DFT results

Compound & System & Theory & Remark & Result \\
\hline
Cu_5/NiAl(110) (clean surface) & lowest-energy structure found, unreacted with the surface & RPBE & the same calculation in r2SCAN+rVV10 missed its lab check & energy gain per atom on clustering of isolated adatoms (positive if clustering is favorable) 0.16 eV; ΔE for detaching one adatom to infinite separation on the surface 0.34 eV; formation energy per atom with respect to bulk metal 0.30 eV; E_b/n relative to isolated gas-phase atoms (positive = bound) 2.74 eV; reaction energy for dissociation into adsorbed fragments of 3 and 2 atoms 0.41 eV \\
Rh_n cluster (n = 2) on a clean wurtzite ZnO(101̄0) slab & lowest-energy structure found, unreacted with the surface & HSE06+D3(BJ)//r2SCAN+rVV10 & the same calculation in r2SCAN+rVV10 missed its lab check; rests on an intact structure that is metastable against reacting with the surface & energy gain per atom on clustering of isolated adatoms (positive if clustering is favorable) 0.63 eV; ΔE for detaching one adatom to infinite separation on the surface 1.26 eV; E_b/n relative to isolated gas-phase atoms (positive = bound) 2.62 eV \\
Rh_n cluster (n = 3) on Si(100)-(2×1) precovered with one NH₂ + H pair per dimer, all NH₂ on a single side of the dimer row & most stable structure found, including reactions with the surface & DFT-PBEsol & the same calculation in r2SCAN+rVV10 missed its lab check; may include a change of the surface itself; an atom lies within the surface; it reacts with the surface, and a lower structure may well be missing & energy gain per atom on clustering of isolated adatoms (positive if clustering is favorable) 0.59 eV; formation energy per atom with respect to bulk metal 0.08 eV; E_b/n relative to isolated gas-phase atoms (positive = bound) 6.60 eV \\
a 6-atom Ru cluster on TiN(111), with a full layer of NH in the places of the next N & lowest form found, unreacted with the surface & r2SCAN+rVV10 & this method missed its lab check; rests on an intact structure that is metastable against reacting with the surface; an idealized termination & energy gain per atom on clustering of isolated adatoms (positive if clustering is favorable) 0.95 eV; ΔE for detaching one adatom to infinite separation on the surface 1.77 eV; formation energy per atom with respect to bulk metal 2.80 eV; E_b/n relative to isolated gas-phase atoms (positive = bound) 3.87 eV; reaction energy for dissociation into adsorbed fragments of 4 and 2 atoms 3.45 eV; reaction energy for dissociation into adsorbed fragments of 3 and 3 atoms 4.17 eV \\